{"compound": "VMoF6", "space_group": "R3", "method": "r²SCAN+U", "formation energy [eV/atom]": -2.94}
{"compound": "AuPS4", "space_group": "P-1", "method": "optB86b-vdW", "formation energy [eV/atom]": -0.14}
{"compound": "Ag3SO4", "space_group": "P-3, No. 147", "method": "r²SCAN+D4", "formation energy [eV/atom]": -0.87}
{"compound": "Ru3As4Te2", "space_group": "Pnnm, No. 58", "method": "r²SCAN+rVV10", "formation energy [eV/atom]": -0.42}